DFT-r2SCAN gives chalcopyrite InAgS2 a r2SCAN-calculated ε_inf of 6.61. DFT-r2SCAN gives orthorhombic Sr2Si (temperature: 900, carriers: electrons, doping: 19) a longitudinal elastic stiffness given to AMSET of 56 GPa. DFT-r2SCAN predicts that the (105) surface of MoSi2-type Hf2Cu (space group I4/mmm) has a γ_surf of 2.08 J/m². r2SCAN+D4 predicts that BiLaO2I2 (space group P4mm, tetragonal) has a density ρ of 6.79 g/cm³ and a decomposition energy (negative if stable) of 21 meV atom⁻¹.